{"formula": "BaHSi2B2O8F", "sg": "Cm", "xc": "r2SCAN meta-GGA", "self-trapped hole (STH) binding energy [eV]": 0.63, "depth of the in-gap state of the self-trapped hole [eV]": 2.20}
{"formula": "Bi2In13Se21", "sg": "R-3", "xc": "r²SCAN+rVV10", "formation energy per atom [eV/atom]": -0.60}
{"formula": "orthorhombic Mn2AlO6 (manganese aluminum oxide)", "sg": "Pbcn", "xc": "r2SCAN meta-GGA", "bulk modulus B0 [GPa]": 226}
{"formula": "hexagonal AuTi3N2 (gold titanium nitride)", "sg": "P63/mmc", "case": "(10-10) surface", "xc": "PET-MAD, on structures that it relaxed and DFT didn't", "remark": "on (10−10), with the saddle 0.77 eV below the gas", "activation energy for dissociative chemisorption of H2O(g) (ML potential energies and geometries) [eV]": 0.00}
{"formula": "orthorhombic BaAg2SnS4 (barium silver tin sulfide)", "sg": "I222", "xc": "r2SCAN meta-GGA", "theoretical min. direct gap [eV]": 1.30}
{"formula": "NaLaTi2O6", "sg": "Pmn21", "xc": "r²SCANh", "theoretical band gap [eV]": 3.45}
{"formula": "ScHfO3F", "sg": "P21/c", "xc": "r²SCAN+rVV10", "D_calc [g/cm3]": 7.08, "signed distance to the hull of all other phases (positive above) [meV/atom]": 2, "cohesive energy [eV/atom]": 7.38}
{"formula": "monoclinic Cs11KMg2Ge16 (cesium potassium magnesium germanide)", "sg": "P21", "case": "(11-1) surface", "xc": "r2SCAN meta-GGA", "remark": "may be polar", "surface energy σ [J m⁻²]": 0.22}